orthorhombic Mg3Ni2Sn3 (space group Cmcm) by r²SCAN -> Re ε_r at 633 nm wavelength -0.80, imaginary part of the dielectric function at 633 nm 19
TaNbIrPt (space group Pmmm) by r²SCAN -> Re ε_r at 633 nm wavelength 8.5, imaginary part of the dielectric function at 633 nm 28
orthorhombic LaAsS (space group Pnma) by r²SCAN -> Re ε_r at 633 nm wavelength 10, imaginary part of the dielectric function at 633 nm 8.1
tetragonal BaSr2AsN (space group P4/mmm) by r²SCAN+rVV10 -> Re ε_r at 633 nm wavelength 9.8, imaginary part of the dielectric function at 633 nm 4.7
tetragonal TaAu3 (space group P4/mmm) by r²SCAN -> Re ε_r at 633 nm wavelength -9.2, imaginary part of the dielectric function at 633 nm 16
ZrPd3Au4 (space group Immm) by r²SCAN -> Re ε_r at 633 nm wavelength 9.5, imaginary part of the dielectric function at 633 nm 33
orthorhombic La3Pt2Ga9 (space group Immm) by r²SCAN -> Re ε_r at 633 nm wavelength 1.5, imaginary part of the dielectric function at 633 nm 26
orthorhombic Hf3Rh5 (space group Pbam) by r²SCAN -> Re ε_r at 633 nm wavelength 3.5, imaginary part of the dielectric function at 633 nm 26